Computed values

Q: What does r2SCAN+rVV10 give for AuAlTe2 (I-42d, #122)?
A: The occupied Au d-band center is -3.83 eV.